Crystal, Symmetry, Theory, Remark, Energy at which direct absorption first reaches 1 per micrometre [eV], Calculated absorption threshold measured from the band-gap energy [eV], Energy at which direct absorption first reaches 10 per micrometre [eV], 589 nm absorption coefficient due to k-conserving transitions [per μm], Ideal PCE at 0.5 μm absorber thickness (direct transitions only) [%]
Mg2SrN2, P-3m1, r2SCAN shifted to the HSE06 gap, -, 2.94, 0.02, 3.55, 0.00, 5.3
Cu2TmGdO4, P-3m1, r2SCAN shifted to the HSE06 gap, 4f levels left out, 4.05, 0.10, 4.08, 0.00, 0.0
AgYO2, Pnma, r2SCAN shifted to the HSE06 gap, -, 3.56, 0.62, 4.08, 0.00, 1.0
C3H4N4O, P21/c, r2SCAN+rVV10 shifted to the HSE06 gap, -, 5.34, 0.10, 5.46, 0.00, 0.0
HgCeCsBr6, P312, r2SCAN+rVV10 shifted to the HSE06 gap, -, 5.22, 2.09, 5.67, 0.00, 0.1
CrSbO2F6, P-1, r2SCAN+U+rVV10 shifted to the HSE06 gap, -, 2.82, 0.01, 4.15, 0.00, 2.9
MnFr2Te2, Ibam, r2SCAN+rVV10 shifted to the HSE06 gap, -, 2.96, 0.25, 3.18, 0.00, 4.7
NbMnCd2O6, C2/m, r2SCAN+U shifted to the HSE06 gap, -, 2.97, 0.29, 4.10, 0.00, 4.2
WTi2MgPb4O12, I4/mmm, r2SCAN shifted to the HSE06 gap, -, 3.95, 0.87, 4.23, 0.00, 0.3
Ti2Sr2BaO7, I4/mmm, r2SCAN shifted to the HSE06 gap, -, 4.01, 0.67, 4.28, 0.00, 0.6
MgFeAl6Si2O12(BO3)2, Pmc21, r2SCAN+U shifted to the HSE06 gap, -, 6.24, 2.36, 7.64, 0.00, 0.0
Ca3Cs4H10, I4/mmm, r2SCAN shifted to the HSE06 gap, -, 4.10, 0.00, 4.58, 0.00, 0.0